DFT results

With PBE, we obtain for tetragonal TaNiAl2 in I-4m2, no. 119 ([110] axis strained by +3%, remaining dimensions unchanged) a calculated band gap of 0.0 eV.
With PBE, we obtain for Ni3Al2 in P4/mmm (+2.25% biaxial strain in the (001) plane, other dimensions held) a calculated band gap of 0.0 eV.
Calculations on trigonal In3GaN4 in P3m1, no. 156 with HSE06 yield a calculated band gap of 0.8 eV.
With HSE06@PBE, we obtain for rhombohedral Ba2BiSbO6 (-1.6% isotropic strain within the (10-10) plane) a calculated band gap of 3.0 eV.
With TASK, we obtain for 2H-tungsten telluride a calculated band gap of 1.1 eV. Experimentally, WTe2 (1T', 6-layer polytype) has a band gap of 0.06 eV (quantum spin Hall monolayer on bilayer graphene/6H-SiC, ARPES).
With GLLB-SC, we obtain for monoclinic CuAlI3Br in Cm, no. 8 (external pressure of 1.5 GPa) a calculated band gap of 1.7 eV.
With PBE+D3(BJ), we obtain for trigonal Ca6As3Br2Cl in P31m, no. 157 a calculated band gap of 1.8 eV.
Calculations on Se5Te in C2 (-3% biaxial strain in the (010) plane) with PBE0@PBE (remark: doubtful: the step to a band edge, which was taken from another method's bands, may not hold here) yield a calculated band gap of 1.2 eV.
With LDA, we obtain for 1T-platinum diselenide in P-3m1, no. 164 (under biaxial strain of -3% in the (0001) plane, other dimensions fixed) a calculated band gap of 0.0 eV. In the lab, PtSe2 (1T, P-3m1) shows a band gap of 0.62 eV (film, bilayer, scanning tunneling spectroscopy).
Calculations on ilmenite-type MgSnO3 in R-3 with GW (G0W0@PBEsol) yield a calculated band gap of 4.6 eV. Experiment gives MgSnO3 (phase not stated) an optical gap of 3.38 eV (film, direct allowed, spray-deposited from 1:1 Mg:Sn solution, annealed at 500 C, Tauc plot).
Calculations on Al4PAs3 in Amm2 with HSE06@PBE yield a calculated band gap of 2.0 eV.
Calculations on tetragonal Ba2TiSnO6 in P4/mmm, no. 123 (uniaxial strain ε = +1.5% along [100]) with PBE yield a calculated band gap of 1.9 eV.
With PBE, we obtain for Au2Ag3Pd3In2 in Pm (Pm order with 42% unlike pairs) a calculated band gap of 0.0 eV.
Calculations on cubic sodium iodide in Fm-3m, no. 225 with HSE06@PBE yield a calculated band gap of 4.6 eV. In the lab, it shows a band gap of 5.9 eV.
Calculations on tetragonal AgNiSn in I4/mmm, no. 139 with PBEsol yield a calculated band gap of 0.0 eV.
With PBEsol, we obtain for rhombohedral TiSi3O8 in R3m, no. 160 a calculated band gap of 4.4 eV.